formula; symmetry; case; method; calculated band gap [eV]
C5BCl2MnO5; Fdd2, orthorhombic; external pressure of 1 GPa; r2SCAN+rVV10; 3.99